Computed values

Ru segregated at the Σ5 (310)[001] symmetric tilt grain boundary in fcc Ir, substituting on the most compressed Ir site, one solute atom per 0.94 nm² by r²SCAN (remark: this method missed its lab check) -> energy change on moving the solute from a substitutional site in bulk Ir to the segregation site -0.07 eV